Simulation summary

Calculations on BaSrO4 (Cmmm) with HSE06 yield an energy of mixing ΔE_mix (reference states: BaO2 and SrO2, both in space group I4/mmm) of 29.84 meV atom⁻¹.